compound & symmetry & case & functional & remark & result & experiment \\
\hline
lanthanum(III) oxide & Pbcn & - & HSE06 & - & calculated band gap Eg 5.43 eV & La2O3 (P-3m1): band gap = 6.0 eV (indirect, approximate) \\
TiCr5Se6 & P-31m & - & PBEsol & doubtful & average DOS within approximately ±0.4 eV of the Fermi level 0.705 states/eV per atom; spin polarisation in the vicinity of the Fermi level 16.23 %; GH 38.80 GPa; E_VRH 97.84 GPa; Γ-point frequency of the computational cell's topmost phonon branch 253.8 cm⁻¹; largest on-site spin moment 3.249 μB & - \\
CaAg2GeS4 & I222 & [100] axis strained by +1.5%, remaining dimensions unchanged & evGW0@r2SCAN & - & calculated lowest direct bandgap 2.284 eV & - \\
BaMgOPo & P63mc & +3% (0001) biaxial strain & LDA & - & atomic volume 28.0 Å³ per atom & - \\